Calculated properties

hydroxylated wurtzite ZnO(0001), with 5.6 bridging OH per nm², C atom (in C6H16NSi; bonded to 3 H and C; one of 4 alike) of reacted SiH3(NiPr2) (split into C6H16NSi (on O) and H (on Zn)), coverage 0.92 per nm²; r²SCAN ΔSCF on r²SCAN+rVV10 geometries (remark: its lab check passed, but had no case like this; the slab has an unscreened polarization field; the slab's own field lowers the top's lines by roughly 0.2 eV against the substrate's; other products may be lower); binding energy E$_b$ of the carbon 1s level with respect to the vacuum level of the surface without adsorbates (calibrated to one measured line): 288.44 eV
orthorhombic (Pca2_1) HfO$_2$(001) ferroelectric capacitor with Ti(0001) electrodes at zero bias, 8 cation layers, hexagonal close-packed Ti strained into lattice match with the film, sharp-interface monodomain model, P relative to Fm-3m fluorite; RPBE on r²SCAN+rVV10 geometries (remark: not checked against measurements); out-of-plane electric field in the film (negative when opposite to the polarization): -1.4 MV/cm
amorphous In-Zn-O with In:Zn = 1:5, Zn atom (bonded to 4 O; 3.58 Å from the defect) at interstitial H (charge -1; as H on metal; nearest metals Zn at 1.7 Å, In at 1.9 Å, In at 2.8 Å, Zn at 2.8 Å and Zn at 2.9 Å); r2SCAN (remark: not checked against measurements; a learned potential made the glass; usually not the lowest form at this charge; without the cell's charged background, about 0.2 eV higher per unit of positive charge; with the core hole its sign may differ); Zn 1s XPS binding energy shift (initial-state approximation) referenced to the mean of all Zn sites in the defect-free film: -0.09 eV; initial-state chemical shift of the Zn 1s XPS binding energy from the same atom's defect-free value: -0.01 eV
extra calcium atom in phosphosilicate glass with a 1:8 P-to-Si ratio, total cell charge 0, mean over cells of the lowest-energy site; r2SCAN (remark: not checked against measurements; the glass is a bond-switching model); solution energy relative to bulk Ca: -2.96 eV; solution energy relative to an isolated Ca atom: -5.06 eV
the aqueous equilibrium [Hf(C2H3O2)2(OH)2(H2O)2] ⇌ [Hf(C2H3O2)2(OH)3(H2O)]⁻ + H⁺, ligand, in any protonation state: acetate; ωB97M-V/C-PCM//B3LYP-D4 with no outer waters and a literature proton hydration energy (remark: the same calculation in ωB97M-V/SMD missed its lab check); −log₁₀ K$_a$ (T = 25 °C): 4.5
bare (010) surface of β-Ga$_2$O$_3$, etch step *Ga + *OH + HBr(g) → *Ga-Br + H2O(g) (HBr turning OH into H2O; once the site has reacted with 1 HBr), supercell cross-section 1.37 nm²; HSE06-D3(BJ)//r²SCAN+rVV10 (remark: not checked against measurements; a barrierless path may exist; a higher saddle may lie on the way; includes a rearrangement after desorption; the barrier may be largely the molecule's release from another site; the surface is metastable, as it has a lower form); overall energy barrier (largest increase from any state to a subsequent one, including desorption): 1.24 eV
amorphous In-Ga-Zn oxide (In:Ga:Zn = 5:1:3), O atom (bonded to 2 In and 2 Zn; 3.09 Å from the defect) at interstitial H (charge -1; as H on metal; nearest metals In at 1.8 Å, In at 1.9 Å, Zn at 2.7 Å, Zn at 3.4 Å and In at 3.4 Å); r2SCAN (remark: not checked against measurements; a learned potential made the glass; usually not the lowest form at this charge; includes a lasting rearrangement of the glass; without the cell's charged background, about 0.2 eV higher per unit of positive charge; with the core hole its sign may differ); O 1s XPS binding energy shift (initial-state approximation) referenced to the mean of all O sites in the defect-free film: -0.19 eV; initial-state chemical shift of the O 1s XPS binding energy from the same atom's defect-free value: -0.14 eV
hydroxylated α-Al$_2$O$_3$(0001) surface with 15.3 nm⁻² of bridging OH, reaction O-H* + O-Al(OH)2* → (O)2Al(OH)* + H2O (condensation; following O-H* + AlMe3 → O-AlMe2* + CH4 and then O-AlMe2* + H2O → O-AlMe(OH)* + CH4 and then O-AlMe(OH)* + H2O → O-Al(OH)2* + CH4; the grafted Al is bonded to one O and one OH of the surface), slab area 1.37 nm² per cell; r²SCAN+rVV10 (remark: charges from the smooth valence density); Bader charge on the reacting Al atom in the transition state: 2.49 e; Bader charge on the reacting H atom in the transition state: 0.64 e
ordered Hf$_{0.5}$Zr$_{0.5}$O$_2$ [Pc], C incorporated on the O sublattice complexed with Y incorporated on the Hf sublattice, ordered alloy, ground-state structure in each charge state; DD-r²SCAN (remark: the pair may not be bound; the supercell may bias an open shell's anisotropy; not checked against measurements); algebraically smallest eigenvalue of P$_{ij}$, the elastic dipole tensor, in the -2 charge state with E$_F$ at the valence-band edge (positive if the crystal expands): 14.1 eV; P$_2$ (principal elastic dipole components ordered P$_1$ ≤ P$_2$ ≤ P$_3$, positive = expansive), q = -2, E$_F$ = E$_{VBM}$: 21.1 eV; P$_1$ in the -2 charge state for E$_F$ = E$_v$ (elastic dipole principal values ordered P$_1$ ≥ P$_2$ ≥ P$_3$, positive for dilatation of the crystal): 24.8 eV
a-SiO$_2$ with 4.1 OH/nm², etch step (*O)2Si(OH)2 + H2O(g) → (*O)Si(OH)3 + *OH (H2O breaking the Si-O back bond), one Si at the site coordinated before the step to O at 1.60, 1.63, 1.64 and 1.64 Å, 1.45 nm² simulation cell; ωB97M-V//r²SCAN+rVV10 with a CCSD(T) cluster correction (remark: not checked against measurements; one patch of a glass that a learned potential made; one site of one small amorphous model; the surface is metastable, as it has a lower form); reaction energy ΔE$_r$ from the isolated reactants to the product: -0.24 eV
bare (0001)-oriented Ru, band of the antisymmetric deformation of CH3 bonded to N (mixed with the umbrella of CH3 bonded to N; the higher in wavenumber of 2 such; 2 modes per cell) at the reacting site before the step NMe2* → MeN=CH2* + H* (earlier: NMe2 is adsorbed alone), supercell cross-section 1.0 nm²; r²SCAN+rVV10 (remark: not checked against measurements); IR band intensity per simulation cell (electric field along the surface normal): 4.5 km/mol
hydrolytic cleavage in water of the silicon–chlorine bond on a halogen-etched silicon surface modeled as a Si(SiH$_3$)$_3$–Cl cluster, model with 2 extra explicit waters, reacting associatively in pure water; PBE0-D3(BJ)/SMD//B3LYP-D4 (remark: this method missed its lab check); maximum Gibbs energy rise from the reactants or any minimum to a later transition state at 25 °C: 31.5 kJ mol⁻¹; common logarithm of the transition-state theory (TST) rate per bond per second in pure water at 25 °C: 7.3
SiCl$_3$ on Si-terminated Mo$_3$Si(110) with 4.4 Cl atoms per nm² preadsorbed, cell cross-section 1.35 nm^2; r²SCAN+rVV10//rev-vdW-DF2 (remark: the same calculation in rev-vdW-DF2 missed its lab check on clean surfaces); E$_{form}$ (ref. HCl(g), SiH$_4$(g), H$_2$(g)): -3.97 eV; ΔE$_{ads}$ relative to the clean surface (positive = weaker adsorption): -0.22 eV
breaking of the Si-N bond by F⁻(aq) in silicon nitride modeled as the cluster Si(NH$_2$)$_2$(OH)-NH$_2$, 3 extra explicit H2O, [etchant] = 1 M, associative pathway; r²SCAN-D4/SMD//B3LYP-D4 (remark: this method missed its lab check; in ωB97M-V/SMD it lies below a neighboring minimum, so is no barrier from that side); ΔG(separated reactants → H-transfer TS3) at 25 °C: 17.3 kJ mol⁻¹; G(TS4) − G(separated reactants) for Si-N cleavage at 25 °C: 20.6 kJ mol⁻¹
isolated Cl adatom on the bare RuO$_2$(110) surface; RPBE (remark: not checked against measurements; the slab's magnetism may be an artefact); atomic adsorption energy with respect to the isolated atom (negative means binding): -2.464 eV
amorphous Si$_2$N$_2$O with 1.7 × 10¹⁴ NH$_2$/cm², 3.4 × 10¹⁴ OH/cm² and 3.4 × 10¹⁴ NH/cm², etch step (*NH)2(*O)SiF + HCl(g) → (*NH)2SiClF + *OH (HCl breaking the Si-O back bond), initial-state bond distances at the Si site: 1.59 Å to F, 1.64 Å to O, 1.69 and 1.71 Å to N, with the 1.64 Å bond breaking, surface cell of 1.18 nm²; r²SCAN+rVV10 (remark: one patch of a glass that a learned potential made; one site of one small amorphous model; the surface is metastable, as it has a lower form); Hirshfeld charge of the reacting Si in the TS: 0.52 e; Hirshfeld charge of the reacting Cl in the TS: -0.19 e; Hirshfeld charge of the reacting H in the TS: 0.17 e